First-principles data

compound	space group	case	theory	result
rhombohedral La2OSeF2(0001) slab	R-3m	top layer F, then F and La	r²SCAN	Δz of surface F (positive away from the slab center) -0.07 angstrom
monoclinic LaP7(001) slab	P21/c	top layer P, then P, P and P	r²SCAN	Δz of surface P (positive away from the slab center) -0.38 angstrom